Computed values

the aqueous equilibrium [WOCl(OH)2(H2O)2] ⇌ [WOCl(OH)3(H2O)]⁻ + H⁺ by PBE0-D3(BJ)/SMD//B3LYP-D4 with no outer waters and a literature proton hydration energy (remark: the same calculation in ωB97M-V/SMD missed its lab check; the method's mean absolute error on like measurements is 4.1 log units) → pKa at 25 °C 3.5
reaction [Au(NH2OH)(H2O)]⁺(aq) ⇌ [Au(NH2OH)(OH)](aq) + H⁺(aq), ligand, in any protonation state: hydroxylamine by r2SCAN-D4/SMD//B3LYP-D4 with 12 explicit outer waters (remark: the same calculation in ωB97M-V/SMD missed its lab check; the method's mean absolute error on like measurements is 2.6 log units) → pKa at 25 °C 4.8
reaction [Ce(C2H6O7P2)(OH)(H2O)5]⁺ ⇌ [Ce(C2H5O7P2)(OH)(H2O)4] + H2O + H⁺ in aqueous solution, ligand, in any protonation state: 1-hydroxyethane-1,1-diphosphonate by r2SCAN-D4/SMD//B3LYP-D4 with no outer waters and a literature proton hydration energy (remark: the same calculation in ωB97M-V/SMD missed its lab check; the method's mean absolute error on like measurements is 4.0 log units) → pKa at 25 °C 1.6
the aqueous equilibrium [Ru(C5H7O2)(H2O)4]⁺ ⇌ [Ru(C5H7O2)(OH)(H2O)3] + H⁺, ligand, in any protonation state: acetylacetonate by ωB97M-V/C-PCM//B3LYP-D4 with no outer waters and a literature proton hydration energy (remark: the same calculation in ωB97M-V/SMD missed its lab check; a structure keeps a stray imaginary mode) → pKa at 25 °C 11.9
the aqueous equilibrium [Hf(C6H6O7)(H2O)5]²⁺ ⇌ [Hf(C6H5O7)(H2O)5]⁺ + H⁺, ligand, in any protonation state: citrate by r2SCAN-D4/SMD//B3LYP-D4 with no outer waters and a literature proton hydration energy (remark: the same calculation in ωB97M-V/SMD missed its lab check; the method's mean absolute error on like measurements is 4.0 log units) → pKa at 25 °C -3.7
acid dissociation [MoO2(C3H3O4)2(H2O)] ⇌ [MoO2(C3H2O4)(C3H3O4)(H2O)]⁻ + H⁺ in water, ligand, in any protonation state: malonate by LC-ωPBE-D3(BJ)/SMD//B3LYP-D4 with no outer waters and a literature proton hydration energy (remark: the same calculation in ωB97M-V/SMD missed its lab check; the method's mean absolute error on like measurements is 4.1 log units) → pKa at 25 °C -2.4
reaction [La(HO2)2(H2O)5]⁺ ⇌ [La(HO2)2(OH)(H2O)3] + H2O + H⁺ in aqueous solution, ligand, in any protonation state: peroxide by ωB97M-V/SMD//B3LYP-D4 with no outer waters and a literature proton hydration energy (remark: this method missed its lab check; the method's mean absolute error on like measurements is 4.1 log units) → pKa at 25 °C 13.0, standard Gibbs energy of reaction at 25 °C 74.4 kJ/mol
acid dissociation [Co(C5H7O2)(H2O)4]²⁺ ⇌ [Co(C5H7O2)(OH)(H2O)3]⁺ + H⁺ in water, ligand, in any protonation state: acetylacetonate by PBE0-D3(BJ)/SMD//B3LYP-D4 with 12 explicit outer waters (remark: the same calculation in ωB97M-V/SMD missed its lab check; the method's mean absolute error on like measurements is 2.2 log units) → pKa at 25 °C 6.1
reaction [Sr(C2HO4)(H2O)6]⁺(aq) ⇌ [Sr(C2O4)(H2O)6](aq) + H⁺(aq), ligand, in any protonation state: oxalate by ωB97M-V/C-PCM//B3LYP-D4 with no outer waters and a literature proton hydration energy (remark: the same calculation in ωB97M-V/SMD missed its lab check) → pKa at 25 °C 6.5
formation of [Cd(C2H4O7P2)(H2O)4]²⁻(aq) and H⁺(aq) from [Cd(C2H5O7P2)(H2O)4]⁻(aq), ligand, in any protonation state: 1-hydroxyethane-1,1-diphosphonate by ωB97M-V/SMD//B3LYP-D4 with 12 explicit outer waters (remark: this method missed its lab check; the method's mean absolute error on like measurements is 1.6 log units) → pKa at 25 °C 7.8, standard Gibbs energy of reaction at 25 °C 44.6 kJ/mol
acid ionization of [In(C3H4N2)2(H2O)4]³⁺ in water to H⁺ and the conjugate base [In(C3H4N2)2(OH)(H2O)3]²⁺, ligand, in any protonation state: imidazole by r2SCAN-D4/SMD//B3LYP-D4 with no outer waters and a literature proton hydration energy (remark: the same calculation in ωB97M-V/SMD missed its lab check; the method's mean absolute error on like measurements is 4.0 log units) → pKa at 25 °C -0.2
acid dissociation [TaO(C2HO4)(C2O4)(H2O)2] ⇌ [Ta(C2O4)2(OH)2(H2O)]⁻ + H⁺ in water, ligand, in any protonation state: oxalate by DLPNO-CCSD(T)/CBS//B3LYP-D4 plus ωB97M-V/SMD solvation with no outer waters and a literature proton hydration energy (remark: the same calculation in ωB97M-V/SMD missed its lab check; the method's mean absolute error on like measurements is 4.4 log units) → pKa at 25 °C -3.5
acid dissociation [Co(C4H5O6)(H2O)4]²⁺ ⇌ [Co(C4H4O6)(H2O)4]⁺ + H⁺ in water, ligand, in any protonation state: L-tartrate by ωB97M-V/SMD//B3LYP-D4 with 12 explicit outer waters (remark: this method missed its lab check; the method's mean absolute error on like measurements is 1.6 log units) → pKa at 25 °C 1.3, standard Gibbs energy of reaction at 25 °C 7.6 kJ/mol
formation of [TeO2(C2H4NO2)(OH)3]²⁻(aq) and H⁺(aq) from [TeO(C2H4NO2)(OH)4]⁻(aq), ligand, in any protonation state: glycinate by ωB97M-V/SMD//B3LYP-D4 with 12 explicit outer waters plus a DLPNO-CCSD(T) correction found without them (remark: the same calculation in ωB97M-V/SMD missed its lab check; the method's mean absolute error on like measurements is 1.9 log units) → pKa at 25 °C 8.9
acid dissociation [Ta(C3H2O4)(C3H3O4)(OH)2(H2O)] ⇌ [Ta(C3H2O4)(C3H3O4)(OH)3]⁻ + H⁺ in water, ligand, in any protonation state: malonate by PBE0-D3(BJ)/SMD//B3LYP-D4 with 12 explicit outer waters (remark: the same calculation in ωB97M-V/SMD missed its lab check; the method's mean absolute error on like measurements is 2.2 log units) → pKa at 25 °C -2.1
acid dissociation [Sn(C6H4O2)(OH)2(H2O)2] ⇌ [Sn(C6H4O2)(OH)3(H2O)]⁻ + H⁺ in water, ligand, in any protonation state: catecholate by r2SCAN-D4/SMD//B3LYP-D4 with 12 explicit outer waters (remark: the same calculation in ωB97M-V/SMD missed its lab check; the method's mean absolute error on like measurements is 2.6 log units) → pKa at 25 °C 3.1